Calculated properties

## HfZr2SiC4 (space group P3m1, No. 156), +0.75% equibiaxial strain in (11-20)
PBEsol results
lowest optical phonon at the zone centre (negative if imaginary): 42.47 cm⁻¹

## YNiGa2 (space group R-3m, No. 166)
PBEsol results
lowest optical phonon at the zone centre (negative if imaginary): 117.4 cm⁻¹
resistivity from phonons at 300 K (in the basal plane): 18.35 μΩ cm
resistivity from phonons at 300 K (along c): 56.00 μΩ cm
electron-phonon coupling constant λ: 0.403
electrons' mean free path at 300 K: 6.644 nm

## Pt4AgTiCu4 (space group Pmmm, No. 47), -1.5% equibiaxial strain in (100)
CHGNet 0.3.0 (machine-learned potential) results
lowest optical phonon at the zone centre (negative if imaginary): 24.10 cm⁻¹

## ScI3 (space group R-3, No. 148), (0001) biaxial strain, ε∥ = +3%, ε⊥ = 0
rVV10 results
lowest optical phonon at the zone centre (negative if imaginary): 40.81 cm⁻¹